{"compound": "tetragonal ScTiPt4Al2", "space_group": "P4/mmm", "method": "r²SCAN+rVV10", "average volume per atom [Å³ per atom]": 15.5}
{"compound": "monoclinic CaZrP2O8", "space_group": "C2/m", "system": "at the lattice parameters of SrZrP2O8", "method": "DFT (PBEsol)", "static dielectric constant ε0": 17.6}